* NbW₂Ta₂C₅ [No. 5], at 8 GPa: DFT (PBE) density of states within about 0.2 eV of the Fermi level 0.567 states/eV per atom